{"compound": "clean Mo(110) surface", "system": "band of the torsion of CH3 bonded to three Mo (one mode per cell) at the reacting site after the step GaMe3 → GaMe2* + Me*, cell covering 1.1 square nanometres", "method": "rev-vdW-DF2", "remark": "not checked against measurements; the product may have lower forms", "out-of-plane IR intensity per cell [km/mol]": 0.0}